At the HSE level, Au on Si's site next to interstitial C in diamond cubic Si (Fd-3m) (charge -2, spin 1/2, about Cs symmetry, nucleus: Au with 5 Si at 2.42 to 2.52 Å, part of the defect, 3.48 Å from the atom with the most spin) shows a spin-up minus spin-down electron count in the atom's Voronoi cell of 0.007 electrons, a l = 1 component of the spin population in the atom's PAW sphere of 0.003 electrons and an integrated d spin density inside the atomic PAW sphere of 0.004 electrons.